Compound  Space group  Theory  Volume per atom [Å3/atom]
AsGaNi₅  P4/mmm  hybrid DFT (HSE06)  11.9